First-principles data

silver thiophosphate (P-43m, cubic), (111)-plane biaxial strain: +1%
functional: DFT-r2SCAN
remark: without LO-TO splitting
highest-frequency Γ mode without LO–TO splitting: 476 cm-1